DFT results

r2SCAN run on non-crystalline InGaZnO4, Ga atom (bonded to 5 O; to 6 O without the defect; 2.32 Å from the defect) at an O vacancy holding one H (charge +1; as H on metal; the missing O was bonded to 1 In and 3 Ga; nearest metals Ga at 2.0 Å, Ga at 2.3 Å, Ga at 2.4 Å, In at 2.5 Å and Ga at 3.7 Å) (remark: such values missed their lab check; a learned potential made the glass) finished: C_Q (e²qQ/h) of ⁷¹Ga = 16.5 MHz, electric-field-gradient (EFG) asymmetry η = 0.25